Calculated properties

Crystal	Space group	System	experiment	Method	Remark	Result
Ba$_2$As$_5$P	No. 8	-	-	DFT-PBEsol	-	Hill-averaged shear modulus G$_H$ 21.99 GPa; VRH-averaged elastic modulus E 56.05 GPa; Γ-point frequency of the computational cell's topmost phonon branch 335.8 cm⁻¹; enthalpy of mixing ΔH$_{mix}$ from the C2/m end members BaP$_3$ and BaAs$_3$ 6.525 meV/atom; Poisson's ratio (Hill) 0.275; isotropic aggregate V$_P$ 3.645 km s⁻¹
Au$_8$Pd (110)	No. 139	6.1 Å thick film	-	WC	doubtful	DOS within ~0.2 eV of E$_F$ 0.324 states/eV per atom
InAg$_4$Au (100)	No. 65	8.2 Å thick film	-	DFT (LDA)	-	E$_{vac}$ − E$_F$ 4.8 eV
MnKCO$_3$F	No. 188	Au on the Mn site, sublattice concentration 1/6	-	r2SCAN+rVV10	not the ground state; doubtful	calculated maximum bandgap in the neighbourhood of the Fermi energy 1.377 eV
Ga$_6$N$_3$P$_2$As	No. 6	B on the Ga site (site 4 of 6), sublattice concentration 1/12	-	DFT-HSE06	-	substitutional energy 0.7 eV
Rh$_4$Fe$_{16}$Mo$_3$Cr	No. 215	-	-	MACE-MPA-0 (machine-learned potential)	-	S-wave velocity of the polycrystalline material 3.462 km s⁻¹; θ$_D$^el 498.2 K
MnCs$_3$O$_3$	No. 1	Sr on the Cs site (5-fold site), sublattice concentration 1/12	-	DFT-r2SCAN	-	substitutional energy -0.7 eV
Al$_2$CuLiSe$_4$	No. 121	-	-	DFT-HSE06	-	cell volume per atom 22 A^3/atom
Au$_2$Ca$_5$	No. 2	-	-	DFT-PBEsol	-	DOS within ~0.4 eV of E$_F$ 0.834 states/eV per atom
Rh$_4$RuHf$_5$ (110)	No. 123	9.3 Å thick film	-	GAM	doubtful: it includes the strain energy of another functional's geometry	surface energy 2.0 J/m^2
NiYb	Pnma	(010) surface, 9.7 Å film	-	DFT (LDA)	doubtful: it includes the strain energy of another functional's geometry	surface energy 1.4 J/m^2
Mn2AgAuCu2Al2	P-4m2	-	-	DFT-PBEsol	-	magnetic moment per atom 0.9 μ_B/atom
PtRh$_2$Mg	No. 123	Pb on the Mg site, sublattice concentration 1/8	-	mBEEF	-	DOS within ~0.4 eV of E$_F$ 0.771 states/eV per atom
Ta$_2$O$_5$	No. 65	Er on the Ta site, sublattice concentration 1/12	undoped Ta2O5 (phase not stated): band gap 4.2 eV (300 K)	DFT-PBEsol	-	calculated maximum bandgap in the neighbourhood of the Fermi energy 2.002 eV; calculated ε(lowest unoccupied) − ε(highest occupied) 0.000 eV
Zn$_2$CaRb$_2$Se$_3$S	No. 8	-	-	DFT-HSE06	-	ρ$_{calc}$ 4.042 g/cm^3; mean nearest-neighbour distance 2.721 Å; cell parameter a 15.81 Å; lattice parameter b 4.142 Å; lattice constant c 8.135 Å; conventional unit cell angle β 109.6 degrees
Al$_2$Ga$_4$P$_3$Sb$_3$	No. 8	-	-	DFT-PBEsol	-	incompressibility 65 GPa